Computed values

Compound & Symmetry & Method & Density [g/cm³] & Energy above competing phases [meV/atom] & Cohesive energy [eV/atom] & States at Fermi level [per eV per atom] \\
\hline
PtInAl & P4/nmm & r2SCAN & 9.59 & 29 & 4.67 & 0.35 \\